Calculated properties

(2×1)-reconstructed Si(100) carrying one Cl on every dimer atom, etch step (*Ge)2SiCl2 + HCl(g) → (*Ge)SiCl3 + *GeH (HCl breaking the Si-Ge back bond; once the site has reacted with 1 Cl2; Ge in place of three of the site's Si neighbours), A = 1.18 nm² per surface cell
functional: transition-state theory on ωB97M-V//r²SCAN+rVV10
remark: r2SCAN+rVV10 missed its lab check on barriers; a lower path may exist; includes the strain of a crowded layer
log10 of the rate of crossing the barrier in s⁻¹ (from the gas at 1 Torr, per free site, 25 °C): -30.0
log10 of the rate of crossing the barrier in s⁻¹ (from the gas at 1 Torr, per free site, 250 °C): -16.2
log10 of the rate of crossing the barrier in s⁻¹ (from the gas at 1 Torr, per free site, 600 °C): -8.7
log10 of the rate constant of crossing the barrier in s⁻¹ (from the adsorbed state, 25 °C): -24.3
log10 of the rate constant of crossing the barrier in s⁻¹ (from the adsorbed state, 250 °C): -9.5